Formula & Space group & Theory & Remark & Energy of mixing from VSn2TaSe8 and VSn2TaTe8 in the P2/m structure [meV/atom] \\
\hline
Se$_6$Sn$_2$TaTe$_2$V & Pm & PET-OMat-S (machine-learned potential) & doubtful: it includes the strain energy of another functional's geometry & -2.904 \\